Simulation summary

## bare monoclinic HfO2(-111), surface Hf atom (bonded to 6 O, and to N of the adsorbate; 1.1 Å below the adsorbate-free surface's top heavy atom) beside intact adsorbed NH3, coverage 0.76 per nm²
HSE06 ΔSCF on r²SCAN+rVV10 geometries results
remark: its lab check passed, but had no case like this; less sure for a transition metal in a compound
Hf 4f7/2 CLS relative to the substrate component: 0.26 eV